Calculated properties

With optB88-vdW on rev-vdW-DF2 geometries, we obtain for an ordered monolayer of the aminosilane C16H37NSi (O-H* + R-SiMe2(NMe2) → O-SiMe2R* + HNMe2, R = dodecyl) on α-quartz SiO2(0001) surface with a geminal silanol density of 9.7 nm⁻² (remark: this kind of calculation missed its lab check) a packing density with the lowest energy per molecule (out of 1.95, 2.44 and 3.25) of 1.95 molecules/nm². Calculations on the sodium–phosphorus neutral-atom pair in isolation (lowest state found, a positive value means P is the positive end of the dipole) with scalar-relativistic r²SCAN yield a dipole moment (2.4 Å apart) of -6.80 D. With rev-vdW-DF2, we obtain for the elementary step CCCHCHCC* + * → CCCHCCC* + H* on Mo(321) (remark: this method missed its lab check) an activation barrier from the adsorbed reactant of 1.00 eV. Calculations on dissociative electron attachment to gas-phase SFCl yielding SF⁻ + Cl with ωB97M-V//ωB97X-D3(BJ) (remark: not checked against measurements) yield a thermochemical threshold energy at 0 K of 0.61 eV.